compound & space group & system & theory & remark & result \\
\hline
Ti₃Zr₃C₂N₄ & No. 8 & +3% [010] uniaxial strain, lateral dimensions fixed & r²SCAN+rVV10 & - & density of states within about 0.4 eV of the Fermi energy 0.345 states/eV per atom \\
Al₂NbTi₃C₂ & No. 156 & - & DFT-LDA & - & density of states within about 0.4 eV of the Fermi energy 0.369 states/eV per atom \\
Pb₇Sn₅Si₄ & No. 156 & - & DFT-LDA & - & density of states within about 0.4 eV of the Fermi energy 0.194 states/eV per atom \\
TaSi₃C₄ & No. 156 & - & GGA-PBE & doubtful: the average over energy may be far from the value at the Fermi level itself, and can even change the other way & density of states within about 0.4 eV of the Fermi energy 0.149 states/eV per atom \\
Al₈MoTi₃ & No. 38 & uniaxial [100] strain of -0.75% & TPSS & - & density of states within about 0.4 eV of the Fermi energy 0.546 states/eV per atom \\
Co₉S₈ (nonacobalt octasulfide) & No. 225 & +1.5% (110) biaxial strain & WC & - & density of states within about 0.4 eV of the Fermi energy 0.445 states/eV per atom \\
Zr₅Ge₃ & No. 193 & uniaxial [0001] strain of +1% & WC & - & density of states within about 0.4 eV of the Fermi energy 0.526 states/eV per atom \\
MgMn4S6 & R-3 & -3.6% biaxial strain in the (0001) plane & WC & - & density of states within about 0.4 eV of the Fermi energy 0.614 states/eV per atom; spin polarization near the Fermi level 0.57 %; largest atomic spin magnetic moment 2.655 μB \\